Simulation summary

compound & space group & method & result \\
\hline
SiTe & Cmc21 & r2SCAN+rVV10 & c-axis electron effective mass 0.16 m0; electron effective mass along [010] 0.32 m0; m_e* along a 0.40 m0 \\
C16H21NOTi & P-1 & r2SCAN+rVV10 & electron effective mass along an axis tilted 14 degrees from [111] 41 m0 \\
hilgardite-type Ca2B5O9Br & - & r2SCAN meta-GGA & m_e* along a 0.63 m0; electron effective mass along [010] 0.64 m0; c-axis electron effective mass 0.70 m0 \\
BeK2Si4O10 & P21/c & r2SCAN meta-GGA & conduction-band effective mass 10° off the bc-plane normal 0.55 m0; effective mass of electrons in the plane perpendicular to that direction 0.53 m0 \\
ordered K0.5Na0.5GaCl4 & R-3 & r2SCAN+rVV10 & effective mass of electrons in the (001) plane 0.54 m0; c-axis electron effective mass 0.67 m0 \\
Ba2AlGeP & P21/m & r2SCAN+rVV10 & electron effective mass along [010] 0.34 m0; electron effective mass along an axis tilted 13 degrees from [101] 0.38 m0; electron effective mass along [10−1] 1.9 m0 \\
cesium yttrium beryllium selenide CsYBeSe3 & Cmcm & r2SCAN+rVV10 & m_e* along a 0.28 m0; c-axis electron effective mass 1.3 m0; electron effective mass along [010] 1.4 m0 \\
KErTe2 & R-3m & r2SCAN+rVV10 & effective mass of electrons in the (001) plane 0.40 m0; c-axis electron effective mass 0.74 m0 \\
CmVO3 & Pnma & r2SCAN+U & electron effective mass along [010] 1.9 m0; m_e* along a 5.6 m0; c-axis electron effective mass 6.4 m0 \\
Li2SiF6 & P42/mnm & r2SCAN meta-GGA & effective mass of electrons in the (001) plane 0.69 m0; c-axis electron effective mass 0.65 m0 \\
PuSe2IBr & P-1 & r2SCAN+rVV10 & conduction-band effective mass at 3° to the b direction 18 m0 \\
RbYCl4 & C2/c & r2SCAN+rVV10 & electron effective mass along [010] 4.0 m0; electron effective mass at 17° from the c axis 5.1 m0; conduction-band effective mass 17° off the bc-plane normal 17 m0 \\
intermetallic Ca4PbSn & P4/mmm & r2SCAN meta-GGA & effective mass of electrons in the (001) plane 0.47 m0; c-axis electron effective mass 0.44 m0 \\
orthorhombic perovskite HfBaS3 & - & r2SCAN meta-GGA & electron effective mass along [010] 0.31 m0; m_e* along a 0.91 m0; c-axis electron effective mass 1.3 m0 \\
sodium iridium oxide Na4IrO5 & I4 & r2SCAN meta-GGA & c-axis electron effective mass 0.29 m0 \\
alpha-NaFeO2 & R-3m & r2SCAN+U & effective mass of electrons in the (001) plane 1.6 m0 \\
K2Pd(OH)6 & R-3 & r2SCAN meta-GGA & effective mass of electrons in the (001) plane 1.4 m0; c-axis electron effective mass 0.98 m0 \\
tantalum molybdenum oxide TaMo2O6 & P42nm & r2SCAN+U & effective mass of electrons in the (001) plane 5.1 m0; c-axis electron effective mass 9.0 m0 \\
strontium mercury fluoride Sr2HgF6 & Immm & r2SCAN meta-GGA & m_e* along a 0.65 m0; electron effective mass along [010] 0.76 m0; c-axis electron effective mass 0.89 m0 \\
Hg3OCl2 & P-1 & r2SCAN+rVV10 & electron effective mass m_e* at 11° from a 0.67 m0; electron effective mass along an axis tilted 20 degrees from [1−10] 2.1 m0; effective mass of electrons at an angle of 5° to the normal of the ab plane 9.1 m0 \\
Fe13O15 & P-1 & r2SCAN+U & m_e* along a 13 m0 \\
cesium silver uranium selenide Cs2Ag2USe4 & C2/m & r2SCAN+rVV10 & electron effective mass along [010] 3.1 m0; conduction-band effective mass 3° off the bc-plane normal 26 m0 \\
Pb2CuNpO8 & C2/m & r2SCAN meta-GGA & electron effective mass along [010] 0.51 m0; electron effective mass at 7° from the c axis 0.75 m0; conduction-band effective mass 7° off the bc-plane normal 6.3 m0 \\
intermetallic LaMg3Bi3 & R-3 & r2SCAN+rVV10 & effective mass of electrons in the (001) plane 0.39 m0; c-axis electron effective mass 8.2 m0 \\